Calculated properties

ordered PtSn0.5Si0.5 in Pmmn, #59
functional: r2SCAN meta-GGA
E_f: -0.62 eV/atom

Ba2SrMoO6 (barium strontium molybdenum oxide) in R-3, #148
functional: r2SCAN meta-GGA
E_f: -2.87 eV/atom

LuPtIn2 intermetallic in Cmcm, #63
functional: r2SCAN meta-GGA
E_f: -0.81 eV/atom

Sr2NiRuO6 (strontium nickel ruthenium oxide) in I4/m, #87
functional: r2SCAN meta-GGA
E_f: -2.01 eV/atom

niobium(IV) bromide in C2/m, #12
functional: r²SCAN+rVV10
E_f: -1.06 eV/atom

Co2P in P-62m
functional: DFT (PBE)
E_f: -0.50 eV/atom
expt.: Co2P (Pnma): formation enthalpy -45 kcal/mol (298 K)

potassium perchromate in I-42m, #121
functional: r²SCAN+U
E_f: -1.30 eV/atom

BaRu2Sb2 (barium ruthenium antimonide) in I4/mmm, #139
functional: r2SCAN meta-GGA
E_f: -0.53 eV/atom

Sr4FeSnO8 (strontium iron tin oxide) in P4/mmm, #123
functional: r2SCAN meta-GGA
E_f: -2.57 eV/atom

RbCrI3 (rubidium chromium iodide) in P6_3/mmc, #194
functional: DFT (PBE)
E_f: -0.76 eV/atom

Hg5Al2Cl8 in P-1
functional: r²SCAN+D4
E_f: -1.18 eV/atom

Ti4P7 (titanium phosphide) in Pm, #6
functional: r2SCAN meta-GGA
E_f: -0.86 eV/atom

Cu3AlS4 (copper aluminum sulfide) in I-42m, #121
functional: r²SCAN+rVV10
E_f: -0.62 eV/atom

CsFeSe2 (cesium iron selenide) in Ima2, #46
functional: r2SCAN meta-GGA
E_f: -0.89 eV/atom

MgNiPt2B (magnesium nickel platinum boride) in P-62m, #189
functional: r2SCAN meta-GGA
E_f: -0.49 eV/atom

PtSeS in Pca21
functional: r²SCAN+rVV10
E_f: -0.33 eV/atom